LAK predicts that intermetallic Nb$_{12}$Al$_2$GaSn (Fm$\bar{3}$) (remark: doubtful: it includes the strain energy of another functional's geometry) has a mixing enthalpy with respect to Pm$\bar{3}$ Nb$_6$AlGa and Pm$\bar{3}$ Nb$_6$AlSn of 0.747 meV per atom.